Computed values

BBaGe2Ru2 (P4/mmm), 99Ru Mössbauer spectrum
functional: r2SCAN
Ru Mössbauer isomer shift with respect to ruthenium metal: -0.36 mm/s
e²qQ for Ru: -0.29 mm/s
V_zz(Ru): -3.75 ×10²¹ V/m²
Ru-site field-gradient asymmetry parameter: 0.87

Na2LiMnAs2 (Ibam)
functional: r2SCAN
resistivity × MFP, worst axis: 87.1 ×10⁻¹⁶ Ω m²
spin polarisation of the current: 100 %